With HSE06, we obtain for nitrogen substituting for oxygen in amorphous InGaZnO₄ generated with a cooling rate of 3 K/ps (O site, original bond lengths 1.84 Å (Ga), 2.06 Å (In), 2.12 Å (In)) (remark: a learned potential made the glass; not checked against measurements, and a related check on crystals missed; a single hole may be bound too weakly; one site in one model) a transition level below conduction band (+1/0) of 1.13 eV, a transition level below conduction band (0/-1) of 0.88 eV, a transition level above valence band (+1/0) of 1.52 eV and a transition level above valence band (0/-1) of 1.78 eV.